Simulation summary

Q: What does HSE06 hybrid DFT give for LiTaIrAl [F-43m]?
A: The conduction-band effective mass is 0.34 mₑ.

Task: estimate the N12 result for the Fe-Co-Ga compound Fe4CoGa [P4/mmm, #123].
Answer: density of states within about 0.2 eV of the Fermi energy 0.894 states/eV per atom, degree of spin polarisation around EF -60.31 % and largest atomic spin magnetic moment 2.578 μB

Q: What does BEEF-vdW give for barium strontium lutetium oxide (Ba2SrLu4O9) [R32, #155] (remark: doubtful: it includes the strain energy of another functional's geometry)?
A: The Ba3Lu4O9–Sr3Lu4O9 mixing energy (R32 endmembers as reference) is 12.79 meV atom⁻¹.

Q: What does r2SCAN meta-GGA give for the Ni-Pt-Al compound Ni3Pt3Al2 [Fmmm, #69]?
A: The speed of sound (longitudinal, polycrystalline) is 5.289 km/s, the shear sound speed (polycrystalline) is 2.880 km/s and the Debye temperature ΘD from the average sound velocity is 406.7 K.

Q: What does TM give for a neutral vacant chlorine site (Va(Cl)) in SbTeCl [P3m1, #156] (27-atom cell) (remark: doubtful: the moment doesn't fit the electron count, so bands are partly filled on this k-mesh)?
A: The calculated largest energy gap near the Fermi level is 0.291 eV and the calculated HOMO-LUMO gap is 0.000 eV.

Task: estimate the r2SCAN meta-GGA result for SrNiAl2 [R3m].
Answer: formation enthalpy -0.38 eV per atom

Task: estimate the DFT (PBEsol) result for a neutral vacant sulfur site (Va(S)) (next to 4 Pb and 2 Sn) in lead tin sulfide (Pb3SnS4) [P-1, #2] (32-atom cell, from the pure elements) (remark: doubtful).
Answer: ΔEf 1.88 eV

Q: What does HSE06 hybrid DFT give for barium at the calcium position (Ba(Ca)) (next to 6 Ge) in calcium indium germanide (CaInGe) [P6_3/mmc, #194] (1 in 12) (remark: doubtful: it includes the strain energy of another functional's geometry)?
A: The substitutional energy is -0.36 eV.